[r2SCAN meta-GGA] Bi₆ZnO₈(SO₄)₂ [C2] (remark: signs depend on the cell's orientation): ionic contribution to the clamped EO tensor element r32 = 1.87 pm/V, ionic contribution to the clamped EO tensor element r43 = 1.43 pm/V, ionic contribution to the clamped EO tensor element r22 = 1.19 pm/V, ionic contribution to the clamped EO tensor element r61 = 0.79 pm/V, ionic contribution to the clamped EO tensor element r52 = -0.21 pm/V, ionic contribution to the clamped EO tensor element r63 = 0.26 pm/V
[r2SCAN meta-GGA] huntite-type YGa₃(BO₃)₄ (remark: signs depend on the cell's orientation): ionic contribution to the clamped EO tensor element r11 = -0.54 pm/V, ionic contribution to the clamped EO tensor element r41 = -0.08 pm/V
[r2SCAN meta-GGA] LaNiBi [F-43m] (remark: signs depend on the cell's orientation): ionic contribution to the clamped EO tensor element r41 = -0.82 pm/V
[r²SCAN and r²SCAN+rVV10] GeS [Imm2] (remark: signs depend on the cell's orientation): ionic contribution to the clamped EO tensor element r23 = 9.80 pm/V, ionic contribution to the clamped EO tensor element r33 = -3.81 pm/V, ionic contribution to the clamped EO tensor element r51 = -3.03 pm/V, ionic contribution to the clamped EO tensor element r13 = -1.94 pm/V, ionic contribution to the clamped EO tensor element r42 = -0.20 pm/V
[r²SCAN and r²SCAN+rVV10] Se3S2 [Cc] (remark: signs depend on the cell's orientation): ionic contribution to the clamped EO tensor element r11 = -1.66 pm/V, ionic contribution to the clamped EO tensor element r62 = -2.05 pm/V, ionic contribution to the clamped EO tensor element r21 = -0.73 pm/V, ionic contribution to the clamped EO tensor element r31 = 0.13 pm/V, ionic contribution to the clamped EO tensor element r13 = -0.11 pm/V, ionic contribution to the clamped EO tensor element r53 = -0.09 pm/V
[r²SCAN and r²SCAN+rVV10] BiInS₃ [Ama2] (remark: signs depend on the cell's orientation): ionic contribution to the clamped EO tensor element r33 = 7.61 pm/V, ionic contribution to the clamped EO tensor element r51 = -5.91 pm/V, ionic contribution to the clamped EO tensor element r13 = -4.17 pm/V, ionic contribution to the clamped EO tensor element r23 = -2.42 pm/V, ionic contribution to the clamped EO tensor element r42 = 0.03 pm/V
[r²SCAN and r²SCAN+rVV10] BaAg₂ZrS₄ [I222] (remark: signs depend on the cell's orientation): ionic contribution to the clamped EO tensor element r52 = 4.33 pm/V, ionic contribution to the clamped EO tensor element r63 = 2.96 pm/V, ionic contribution to the clamped EO tensor element r41 = 2.75 pm/V
[r2SCAN meta-GGA] Cu₂CdSiSe₃S [Cm] (remark: signs depend on the cell's orientation): ionic contribution to the clamped EO tensor element r42 = -0.66 pm/V, ionic contribution to the clamped EO tensor element r23 = -0.22 pm/V, ionic contribution to the clamped EO tensor element r51 = 0.85 pm/V, ionic contribution to the clamped EO tensor element r13 = 0.46 pm/V, ionic contribution to the clamped EO tensor element r33 = 0.11 pm/V, ionic contribution to the clamped EO tensor element r31 = 0.06 pm/V
[r²SCAN and r²SCAN+rVV10] BaAg2GeSe2S2 [C2] (remark: signs depend on the cell's orientation): ionic contribution to the clamped EO tensor element r12 = 2.90 pm/V, ionic contribution to the clamped EO tensor element r32 = -2.26 pm/V, ionic contribution to the clamped EO tensor element r43 = -2.18 pm/V, ionic contribution to the clamped EO tensor element r61 = 1.84 pm/V, ionic contribution to the clamped EO tensor element r22 = -1.70 pm/V, ionic contribution to the clamped EO tensor element r63 = -0.86 pm/V
[r²SCAN and r²SCAN+rVV10] Cd₅TeS₄ [I4̄m2] (remark: signs depend on the cell's orientation): ionic contribution to the clamped EO tensor element r51 = 1.00 pm/V, ionic contribution to the clamped EO tensor element r13 = 0.92 pm/V
[r²SCAN and r²SCAN+rVV10] Zn3Al2Te6 [R3] (remark: signs depend on the cell's orientation): ionic contribution to the clamped EO tensor element r33 = -0.39 pm/V, ionic contribution to the clamped EO tensor element r51 = 0.31 pm/V, ionic contribution to the clamped EO tensor element r13 = 0.18 pm/V, ionic contribution to the clamped EO tensor element r11 = 0.18 pm/V, ionic contribution to the clamped EO tensor element r41 = 0.15 pm/V, ionic contribution to the clamped EO tensor element r22 = -0.06 pm/V
[r2SCAN meta-GGA] BaHfSi3O9 [P-6c2] (remark: signs depend on the cell's orientation): ionic contribution to the clamped EO tensor element r22 = -1.14 pm/V
[r2SCAN meta-GGA] junitoite (CaZn₂Si₂O₇·H₂O) (remark: signs depend on the cell's orientation): ionic contribution to the clamped EO tensor element r13 = -0.49 pm/V, ionic contribution to the clamped EO tensor element r42 = 0.23 pm/V, ionic contribution to the clamped EO tensor element r33 = -0.23 pm/V, ionic contribution to the clamped EO tensor element r23 = -0.20 pm/V, ionic contribution to the clamped EO tensor element r51 = 0.26 pm/V
[r2SCAN meta-GGA] Ba₂Nb₂O₇ [Cmc2₁] (remark: signs depend on the cell's orientation): ionic contribution to the clamped EO tensor element r51 = -40.5 pm/V, ionic contribution to the clamped EO tensor element r33 = -14.7 pm/V, ionic contribution to the clamped EO tensor element r13 = -6.09 pm/V, ionic contribution to the clamped EO tensor element r23 = -3.62 pm/V, ionic contribution to the clamped EO tensor element r42 = -1.18 pm/V
[r2SCAN meta-GGA] LiGaRh₄O₈ [F4̄3m] (remark: signs depend on the cell's orientation): ionic contribution to the clamped EO tensor element r41 = -0.31 pm/V
[r2SCAN meta-GGA] Ag₃Ga₂AlSe₆ [I4̄] (remark: signs depend on the cell's orientation): ionic contribution to the clamped EO tensor element r41 = 1.13 pm/V, ionic contribution to the clamped EO tensor element r63 = 0.84 pm/V, ionic contribution to the clamped EO tensor element r13 = 0.04 pm/V, ionic contribution to the clamped EO tensor element r51 = 0.07 pm/V
[r²SCAN and r²SCAN+rVV10] BiIn₃S₄ [Cc] (remark: signs depend on the cell's orientation): ionic contribution to the clamped EO tensor element r33 = -3.82 pm/V, ionic contribution to the clamped EO tensor element r11 = -1.96 pm/V, ionic contribution to the clamped EO tensor element r21 = 3.94 pm/V, ionic contribution to the clamped EO tensor element r13 = -3.19 pm/V, ionic contribution to the clamped EO tensor element r62 = 3.58 pm/V, ionic contribution to the clamped EO tensor element r23 = -4.71 pm/V
[r2SCAN meta-GGA] ZnInAlS4 [I-4] (remark: signs depend on the cell's orientation): ionic contribution to the clamped EO tensor element r41 = -0.67 pm/V, ionic contribution to the clamped EO tensor element r63 = -0.43 pm/V, ionic contribution to the clamped EO tensor element r51 = 0.08 pm/V, ionic contribution to the clamped EO tensor element r13 = 0.16 pm/V
[r²SCAN and r²SCAN+rVV10] Ga2Te5 [Cmc21] (remark: signs depend on the cell's orientation): ionic contribution to the clamped EO tensor element r33 = 1.58 pm/V, ionic contribution to the clamped EO tensor element r13 = 0.21 pm/V, ionic contribution to the clamped EO tensor element r51 = -2.07 pm/V, ionic contribution to the clamped EO tensor element r42 = 0.51 pm/V, ionic contribution to the clamped EO tensor element r23 = 0.09 pm/V
[r²SCAN and r²SCAN+rVV10] CaSb₂S₄ [C2] (remark: signs depend on the cell's orientation): ionic contribution to the clamped EO tensor element r63 = 3.36 pm/V, ionic contribution to the clamped EO tensor element r41 = 2.79 pm/V, ionic contribution to the clamped EO tensor element r22 = -1.73 pm/V, ionic contribution to the clamped EO tensor element r32 = 0.67 pm/V, ionic contribution to the clamped EO tensor element r12 = -0.70 pm/V, ionic contribution to the clamped EO tensor element r61 = -0.49 pm/V
[r2SCAN meta-GGA] Ca₂BiVO₆ [Cmc2₁] (remark: signs depend on the cell's orientation): ionic contribution to the clamped EO tensor element r13 = 1.78 pm/V, ionic contribution to the clamped EO tensor element r23 = 1.24 pm/V, ionic contribution to the clamped EO tensor element r33 = -0.36 pm/V, ionic contribution to the clamped EO tensor element r42 = 0.71 pm/V, ionic contribution to the clamped EO tensor element r51 = 0.22 pm/V
[r2SCAN meta-GGA] Ge₅Si₁₁ [P1] (remark: signs depend on the cell's orientation): ionic contribution to the clamped EO tensor element r33 = 0.00 pm/V, ionic contribution to the clamped EO tensor element r53 = 0.00 pm/V, ionic contribution to the clamped EO tensor element r31 = 0.00 pm/V, ionic contribution to the clamped EO tensor element r61 = 0.00 pm/V, ionic contribution to the clamped EO tensor element r12 = 0.00 pm/V, ionic contribution to the clamped EO tensor element r22 = 0.00 pm/V
[r2SCAN meta-GGA] GaPO₃Se [P1] (remark: signs depend on the cell's orientation): ionic contribution to the clamped EO tensor element r53 = -0.23 pm/V, ionic contribution to the clamped EO tensor element r31 = -0.44 pm/V, ionic contribution to the clamped EO tensor element r62 = 0.58 pm/V, ionic contribution to the clamped EO tensor element r21 = 0.28 pm/V, ionic contribution to the clamped EO tensor element r13 = 1.02 pm/V, ionic contribution to the clamped EO tensor element r63 = -0.58 pm/V
[r2SCAN meta-GGA] B₂AsP [I4̄2d] (remark: signs depend on the cell's orientation): ionic contribution to the clamped EO tensor element r63 = 0.16 pm/V, ionic contribution to the clamped EO tensor element r41 = 0.17 pm/V
[r2SCAN meta-GGA] stannite Cu₂ZnSiS₄ (remark: signs depend on the cell's orientation): ionic contribution to the clamped EO tensor element r41 = 0.70 pm/V, ionic contribution to the clamped EO tensor element r63 = 0.23 pm/V
[r2SCAN meta-GGA] Zn₂Sn₃O₈ [P6₃mc] (remark: signs depend on the cell's orientation): ionic contribution to the clamped EO tensor element r33 = 0.96 pm/V, ionic contribution to the clamped EO tensor element r51 = -0.31 pm/V, ionic contribution to the clamped EO tensor element r13 = -0.27 pm/V
[r²SCAN and r²SCAN+rVV10] MoTe2 [P-6m2] (remark: signs depend on the cell's orientation): ionic contribution to the clamped EO tensor element r22 = -0.03 pm/V
[r2SCAN meta-GGA] Cu3PS4 [Pmn21] (remark: signs depend on the cell's orientation): ionic contribution to the clamped EO tensor element r33 = 0.67 pm/V, ionic contribution to the clamped EO tensor element r23 = -0.71 pm/V, ionic contribution to the clamped EO tensor element r42 = -0.22 pm/V, ionic contribution to the clamped EO tensor element r51 = -0.41 pm/V, ionic contribution to the clamped EO tensor element r13 = -0.40 pm/V
[r2SCAN meta-GGA] AgZnAsO₄ [I4̄] (remark: signs depend on the cell's orientation): ionic contribution to the clamped EO tensor element r63 = 2.50 pm/V, ionic contribution to the clamped EO tensor element r13 = 0.90 pm/V, ionic contribution to the clamped EO tensor element r51 = 0.25 pm/V, ionic contribution to the clamped EO tensor element r41 = 0.55 pm/V
[r²SCAN and r²SCAN+rVV10] Si₂SeS₃ [Cm] (remark: signs depend on the cell's orientation): ionic contribution to the clamped EO tensor element r11 = 0.01 pm/V, ionic contribution to the clamped EO tensor element r33 = -0.05 pm/V, ionic contribution to the clamped EO tensor element r13 = -0.01 pm/V, ionic contribution to the clamped EO tensor element r23 = -0.02 pm/V, ionic contribution to the clamped EO tensor element r53 = 0.03 pm/V, ionic contribution to the clamped EO tensor element r62 = 0.00 pm/V
[r2SCAN meta-GGA] Cd₄Be₃Si₃O₁₂Te [P4̄3n] (remark: signs depend on the cell's orientation): ionic contribution to the clamped EO tensor element r41 = 1.55 pm/V
[r2SCAN meta-GGA] BaP₂O₆ [P2₁2₁2₁] (remark: signs depend on the cell's orientation): ionic contribution to the clamped EO tensor element r63 = -0.10 pm/V, ionic contribution to the clamped EO tensor element r52 = 0.12 pm/V, ionic contribution to the clamped EO tensor element r41 = 0.07 pm/V